scandium titanium phosphide (Sc3TiP4) [Cmmm] by r²SCAN -> scandium 3d occupation number per atom 1.9, titanium 3d occupation number per atom 2.8, centre of gravity of the occupied Ti 3d states with respect to the Fermi energy -2.90 eV, phosphorus 3p occupation number per atom 4.0, centre of gravity of the occupied P 3p states with respect to the Fermi energy -3.27 eV
Au5Zn2In [Cmmm] by r²SCAN -> indium 5p occupation number per atom 2.6, centre of gravity of the occupied In 5p states with respect to the Fermi energy -4.17 eV
intermetallic RhPd2 [Immm] by r²SCAN -> rhodium 4d occupation number per atom 8.1, centre of gravity of the occupied Rh 4d states with respect to the Fermi energy -2.62 eV, palladium 4d occupation number per atom 9.2, centre of gravity of the occupied Pd 4d states with respect to the Fermi energy -2.94 eV
CsI4 [P21/c] by r²SCAN+rVV10 -> cesium 5p occupation number per atom 6.0, centroid of the occupied Cs 5p PDOS (E_VBM = 0) -7.44 eV, iodine 5p occupation number per atom 5.2, centroid of the occupied I 5p PDOS (E_VBM = 0) -1.60 eV
intermetallic YScRhIr [F-43m] by r²SCAN -> iridium 5d occupation number per atom 8.1, centre of gravity of the occupied Ir 5d states with respect to the Fermi energy -2.79 eV
barium hafnium titanium oxide (Ba3HfTi2O9) [P-3m1] by r²SCAN -> barium 5p occupation number per atom 5.9, centroid of the occupied Ba 5p PDOS (E_VBM = 0) -10.20 eV, hafnium 5d occupation number per atom 1.8, centroid of the occupied Hf 5d PDOS (E_VBM = 0) -2.97 eV, titanium 3d occupation number per atom 2.0, centroid of the occupied Ti 3d PDOS (E_VBM = 0) -2.89 eV
C6H2N6O2 [P2_1/c] by r²SCAN+rVV10 -> nitrogen 2p occupation number per atom 3.2, centroid of the occupied N 2p PDOS (E_VBM = 0) -4.10 eV
iron cobalt germanide (Fe2CoGe) [P4/mmm] by r²SCAN -> germanium 4p occupation number per atom 3.4, centre of gravity of the occupied Ge 4p states with respect to the Fermi energy -4.69 eV
thallium lanthanum tin chloride (TlLaSn2Cl8) [P-1] by r²SCAN+rVV10 -> thallium 6s occupation number per atom 2.0, centroid of the occupied Tl 6s PDOS (E_VBM = 0) -3.12 eV, thallium 6p occupation number per atom 0.7, lanthanum 5d occupation number per atom 1.5, lanthanum 4f occupation number per atom 0.2, centroid of the occupied La 4f PDOS (E_VBM = 0) -1.81 eV
PdPtIn2 [Fm-3m] by r²SCAN -> indium 5p occupation number per atom 2.1, centre of gravity of the occupied In 5p states with respect to the Fermi energy -4.30 eV
intermetallic Ta2Ni9Cu [P4/mmm] by r²SCAN -> tantalum 5d occupation number per atom 4.1, centre of gravity of the occupied Ta 5d states with respect to the Fermi energy -3.69 eV, nickel 3d occupation number per atom 8.8, centre of gravity of the occupied Ni 3d states with respect to the Fermi energy -2.17 eV, copper 3d occupation number per atom 9.8, centre of gravity of the occupied Cu 3d states with respect to the Fermi energy -2.60 eV
intermetallic AgGa4Bi [C2/m] by r²SCAN -> bismuth 6s occupation number per atom 1.8, centre of gravity of the occupied Bi 6s states with respect to the Fermi energy -10.56 eV, bismuth 6p occupation number per atom 3.0, centre of gravity of the occupied Bi 6p states with respect to the Fermi energy -2.80 eV
IrPdPt [P3m1] by r²SCAN -> iridium 5d occupation number per atom 7.8, centre of gravity of the occupied Ir 5d states with respect to the Fermi energy -3.44 eV, palladium 4d occupation number per atom 9.2, centre of gravity of the occupied Pd 4d states with respect to the Fermi energy -3.05 eV, platinum 5d occupation number per atom 8.9, centre of gravity of the occupied Pt 5d states with respect to the Fermi energy -3.72 eV
europium niobium oxide (EuNbO4) [C2/c] by r²SCAN -> europium 5d occupation number per atom 1.1, centroid of the occupied Eu 5d PDOS (E_VBM = 0) -3.20 eV, europium 4f occupation number per atom 6.2, centroid of the occupied Eu 4f PDOS (E_VBM = 0) -0.92 eV, niobium 4d occupation number per atom 2.6, centroid of the occupied Nb 4d PDOS (E_VBM = 0) -3.70 eV
magnesium hafnium nitride (MgHf4N5) [I4/m] by r²SCAN -> hafnium 5d occupation number per atom 2.3, centre of gravity of the occupied Hf 5d states with respect to the Fermi energy -4.79 eV, nitrogen 2p occupation number per atom 4.3, centre of gravity of the occupied N 2p states with respect to the Fermi energy -5.39 eV
intermetallic Sr2InSn [P4/mmm] by r²SCAN -> tin 5p occupation number per atom 3.5, centre of gravity of the occupied Sn 5p states with respect to the Fermi energy -1.63 eV
intermetallic LaY4Bi5 [Immm] by r²SCAN+rVV10 -> bismuth 6p occupation number per atom 3.9, centre of gravity of the occupied Bi 6p states with respect to the Fermi energy -2.19 eV
LuOs3B2 [P6/mmm] by r²SCAN -> lutetium 5d occupation number per atom 2.1, centre of gravity of the occupied Lu 5d states with respect to the Fermi energy -2.79 eV, lutetium 4f occupation number per atom 14, centre of gravity of the occupied Lu 4f states with respect to the Fermi energy -4.50 eV, osmium 5d occupation number per atom 6.9, centre of gravity of the occupied Os 5d states with respect to the Fermi energy -3.20 eV
intermetallic In12SnBi7 [R-3] by r²SCAN+rVV10 -> bismuth 6s occupation number per atom 1.8, centre of gravity of the occupied Bi 6s states with respect to the Fermi energy -10.64 eV, bismuth 6p occupation number per atom 3.1, centre of gravity of the occupied Bi 6p states with respect to the Fermi energy -2.53 eV
cesium rhenium chloride (CsReCl6) [C2/c] by r²SCAN+rVV10 -> cesium 5p occupation number per atom 6.0, centre of gravity of the occupied Cs 5p states with respect to the Fermi energy -6.89 eV, rhenium 5d occupation number per atom 4.8, centre of gravity of the occupied Re 5d states with respect to the Fermi energy -3.82 eV, chlorine 3p occupation number per atom 5.3, centre of gravity of the occupied Cl 3p states with respect to the Fermi energy -2.77 eV
intermetallic MgAuGa3 [P2_1/m] by r²SCAN -> gold 5d occupation number per atom 9.6, centre of gravity of the occupied Au 5d states with respect to the Fermi energy -5.67 eV, gallium 4s occupation number per atom 1.2, centre of gravity of the occupied Ga 4s states with respect to the Fermi energy -6.24 eV, gallium 4p occupation number per atom 2.3, centre of gravity of the occupied Ga 4p states with respect to the Fermi energy -4.08 eV
ScPdGe [Pnma] by r²SCAN -> germanium 4p occupation number per atom 3.2, centre of gravity of the occupied Ge 4p states with respect to the Fermi energy -3.02 eV
Ba3Ni(CN)3 [P6_3/m] by r²SCAN -> barium 5p occupation number per atom 5.9, centre of gravity of the occupied Ba 5p states with respect to the Fermi energy -14.77 eV, nickel 3d occupation number per atom 8.7, centre of gravity of the occupied Ni 3d states with respect to the Fermi energy -3.52 eV, carbon 2p occupation number per atom 2.8, centre of gravity of the occupied C 2p states with respect to the Fermi energy -6.59 eV
Cu2MnZr8(PO4)12 [P-1] by r²SCAN+U -> phosphorus 3p occupation number per atom 1.0, centroid of the occupied P 3p PDOS (E_VBM = 0) -7.10 eV, oxygen 2p occupation number per atom 5.0, centroid of the occupied O 2p PDOS (E_VBM = 0) -4.80 eV